First-principles data

| formula | space group | system | theory | remark | result |
|---|---|---|---|---|---|
| bare anatase TiO2(101) | - | band of the Mo-O stretch of O bonded to Mo and Ti (one mode per cell) at the reacting site after the step MoO2Cl2 → MoO2Cl* + Cl*, 1.2 nm² cell | DFT (PBEsol) | such values missed their lab check in r2SCAN+rVV10; the product may have lower forms | ν̃_harm 864 cm^-1 |
| hydroxylated α-Al2O3(0001) slab bearing 15.3 bridging OH per square nanometer of surface | - | band of the symmetric Si-C stretch of CH3 bonded to Si (one mode per cell) at the reacting site before the step O-SiMe3* + Al2Me6 → O-Al2Me5* + SiMe4 (earlier: SiMe3(NMe2) binds at O-H and loses NMe2 as HNMe2), supercell cross-section 1.4 nm² | r2SCAN+rVV10 | such values missed their lab check in r2SCAN+rVV10 | ν̃_harm 639 cm^-1 |
| clean Ge(001)-(2×1) surface | - | band of the antisymmetric Ge-H stretch of GeH3 bonded to Ge (2 modes per cell) at the reacting site after the step GeH4(g) → GeH3* + H* (at the two atoms of one dimer (bare Ge and bare Ge)), supercell cross-section 2.6 nm² | DFT (PBEsol) | the product may have lower forms | harmonic vibrational frequency (intensity-weighted average) 2084 cm^-1 |
| cubic yttrium oxide | - | Si–H complex (Si(Y)–H(i)), charge +2, C1 symmetry, local vibrational mode: the highest of 7, mainly a stretch of O-H | HSE06 at r2SCAN's lattice | rough, as the stretch pulls hard on its neighbours | ν_harm 3387 cm^-1 |
| HfO2 | Pca21 | Si on Hf's site next to Sr on Hf's site, charge -2, C1 symmetry, local vibrational mode: the 2nd highest of 3 | RPBE at r2SCAN's lattice | its lab check passed, but had no case like this | ν_harm 802 cm^-1 |
| bare Al(111) surface | - | band of the bend of CH bonded to two C and Ru (mixed with the bend of CH bonded to two C; the 3rd highest in wavenumber of 6 such; 3 modes per cell) at the reacting site after the step RuCp2 → Ru(C5H5)* + C5H5*, supercell cross-section 1.1 nm² | rev-vdW-DF2 | such values missed their lab check in r2SCAN+rVV10; the product may have lower forms | harmonic vibrational frequency (intensity-weighted average) 1036 cm^-1 |
| Si (001) (2×1 phase, H-capped elsewhere) | - | band of the symmetric C-H stretch of CH3 bonded to Si (one mode per cell) at the reacting site after the step SiH3CH3(g) → SiH3* + CH3* (at the two atoms of one dimer (bare Si and bare Si)), supercell cross-section 2.4 nm² | r2SCAN+rVV10 | the product may have lower forms | ν̃_harm 3022 cm^-1; Morse-estimated fundamental ν01 2894 cm^-1; harmonic frequency ω of the deuterated analog (D for H) 2168 cm^-1 |
| bare Mo(110) | - | band of the symmetric stretch of H bonded to Mo and Si (mixed with the antisymmetric stretch of H bonded to Mo and Si; 2 modes per cell) at the reacting site after the step SiH3(NiPr2) → SiH3* + NiPr2*, 1.1 nm² cell | DFT (PBEsol) | such values missed their lab check in r2SCAN+rVV10; the product may have lower forms | harmonic vibrational frequency (intensity-weighted average) 1548 cm^-1 |
| β-Si3N4(0001) (NH2: 6.0 nm⁻², NH: 6.0 nm⁻²) | - | band of the wag of CH2 bonded to C and N (mixed with the umbrella of CH3 bonded to C; one mode per cell) at the reacting site after the step N-Hf(NH2)(NEtMe)2* + NH3 → N-Hf(NH2)2(NEtMe)* + HNEtMe (earlier: Hf(NEtMe)4 binds at N-H and loses NEtMe as HNEtMe, then NH3 replaces the grafted group's NEtMe with NH2, releasing HNEtMe), supercell cross-section 1.5 nm² | r2SCAN+rVV10 | such values missed their lab check in r2SCAN+rVV10; the product may have lower forms | ν̃_harm 1387 cm^-1 |
| bare Ru(0001) | - | band of the symmetric Ru-N stretch of N bonded to two C and two Ru (mixed with the Ru-C stretch of CH2 bonded to N and Ru; one mode per cell) at the reacting site after the step NMe2* → MeN=CH2* + H* (earlier: NMe2 is adsorbed alone), 1.0 nm² cell | rev-vdW-DF2 | such values missed their lab check in r2SCAN+rVV10; the product may have lower forms | ν̃_harm 433 cm^-1 |
| 4H-silicon carbide | - | S–N complex (S(C)–N(i)), 4H polytype, charge +1, C1 symmetry, local vibrational mode: the 2nd highest of 2 found about its light atoms | RPBE at r2SCAN's lattice | may lie within the host's longitudinal optical band | ν_harm 965 cm^-1 |
| hexagonal lanthanum oxide | P-3m1 | Si–Si complex (Si(La)–Si(La)), charge 0, C1 but nearly Cs symmetry, local vibrational mode: the 2nd highest of 6, mainly a stretch of O-Si | RPBE at r2SCAN's lattice | its lab check passed, but had no case like this | ν_harm 797 cm^-1 |